Simulation summary

Q: What does DFT (r2SCAN) give for In3 Na3 S8 Te1 (R-3m)?
A: The VB1–VB2 splitting is 0.81 eV.

Task: estimate the r²SCAN+rVV10 result for C22H28Ag2N4O10S2 (P-1).
Answer: N 2p orbital occupancy per atom 3.6, N 2p-band center vs. VBM (occupied states) -5.07 eV, H 1s orbital occupancy per atom 0.6, H 1s-band center vs. VBM (occupied states) -6.32 eV, S 3p orbital occupancy per atom 1.3 and S 3p-band center vs. VBM (occupied states) -6.74 eV

Q: What does DFT (r2SCAN) give for Ba3 Ni1 Zn2 (Pnma)?
A: The enthalpy of formation is -0.09 eV/atom.

Q: What does DFT (r2SCAN) give for F2 S3 Sn1 Sr2 (Pnma)?
A: The Sn 5s orbital occupancy per atom is 1.2, the Sn 5s-band center vs. VBM (occupied states) is -7.89 eV, the Sn 5p orbital occupancy per atom is 1.8, the Sn 5p-band center vs. VBM (occupied states) is -4.64 eV, the S 3p orbital occupancy per atom is 4.9 and the S 3p-band center vs. VBM (occupied states) is -1.44 eV.